Formula  Space group  System  Functional  Electron work function [eV]
Ru₃Fe (0001)  P6₃/mmc  -  r2SCAN  4.88
Co2Ga3  P-3m1  (10-10) surface  r2SCAN  4.35
Al₂Mn (132̄)  C2/c  -  r2SCAN  4.27
AgAsS (010)  Pnma  -  r2SCAN+rVV10  5.17
Zn₂CuRu (110)  Cmcm  -  r2SCAN  4.72
W₄HfC₅ (101̄2)  P6₃/mmc  -  r2SCAN  4.88
BeCo₂ (107)  I4/mmm  -  r2SCAN  4.79
Al₄CuMn₄Ge (120)  P4/m  -  r2SCAN  4.44
Ru₃H (0001)  P6₃22  -  r2SCAN  5.06
Zr2Ir3Pt3  Pmmm  (111) surface  PBEsol  4.57
MnTiH (102)  P4/mmm  -  r2SCAN  3.86
Mn2Fe2Co  R-3m  (20-25) surface  r2SCAN  3.60
MnThSi₂ (150)  Cmcm  -  r2SCAN  3.72
PtPd₆Mg₂ (201)  P4₂/mnm  -  r2SCAN  4.57
Bi₃Co (010)  P2₁/c  -  r2SCAN+rVV10  3.98
Mn2Al5  P4/mbm  (110) surface  r2SCAN  4.31
Tc₂SBr₂Cl₄ (100)  C2/m  -  r2SCAN+rVV10  6.31
Al₆CuPd₃Fe₂ (011̄4)  P3̄m1  -  PBEsol  4.81
TaMnAl  Cmcm  (130) surface  r2SCAN  4.20
Pd₂V (012)  Pnma  -  r2SCAN  4.35
Mn₂C (110)  Pnnm  -  r2SCAN  3.90
Ti₂Hf (202̄1)  P6/mmm  -  r2SCAN  3.30
TcVO₃ (112̄0)  R3c  -  r2SCAN  4.37
Zr₅C₄Sb (0001)  P6₃/mmc  -  r2SCAN  5.32
orthorhombic Mn2B  Fddd  (111) surface  r2SCAN  4.11
TiKTe₂ (101̄4)  R3̄m  -  r2SCAN+rVV10  3.71
Cr2Nb8O7  I4/mmm  (100) surface, no spin  r2SCAN  3.56
MoFe2B4  Immm  (121) surface  r2SCAN  4.81
HfFeNi4  F-43m  (210) surface  r2SCAN  4.21
ZnFe (110)  P4/mmm  -  r2SCAN  4.37
BaB3C2N  C2  (001) surface  r2SCAN  2.08
NiCo₄ (121)  I4/m  -  r2SCAN  4.98